Computed values

compound; symmetry; theory; result
Au3 Ba1 Sn4; No. 123; r2SCAN meta-GGA; "electrons per atom (filled shells, Ba 5p) 6.0; band centre from the Fermi level (filled shells, Ba 5p) -13.94 eV; electrons per atom (filled shells, Au 5d) 9.6; band centre from the Fermi level (filled shells, Au 5d) -5.00 eV; electrons per atom (filled shells, Sn 5s) 1.7; band centre from the Fermi level (filled shells, Sn 5s) -7.16 eV"
Ga3 La2 Pt4 Zr1; No. 115; r2SCAN meta-GGA; formation energy -1.07 eV/atom